DFT results

According to HSEsol+SOC, Ba2CdSeO6 (Fm-3m) has a calculated band gap of 1.7 eV. At the MS-PBEl level, MgHfAuZn (F-43m) shows a formation energy of -0.5 eV per atom. At the DFT-HSE06 level, Rh2AlSi2 (P-3m1) (in the unit cell of Ni2AlSi2) shows a lowest optical phonon at the zone centre (negative if imaginary) of 200.7 cm⁻¹. At the r²SCAN+rVV10 level, Pb3Cl3I2Br (R3) shows a formation energy of -1.2 eV per atom. According to DFT (LDA), In2Ga2AlN5 (R3m) has a hole mass (harmonic mean over directions) of 0.319 m_e. According to DFT-HSE06, MgSn5 (P-62m) (uniaxial [0001] strain of +2.25%) has a uniaxial stress, positive in tension of 1.292 GPa. According to DFT (LDA), InAl3O6 (Cm) has a mean electron effective mass of 0.36 electron masses. According to vdW-DF-C09, Hg2Ga2S3Se (Cm) has a density of states within about 0.2 eV of the Fermi level of 0.380 states/eV per atom.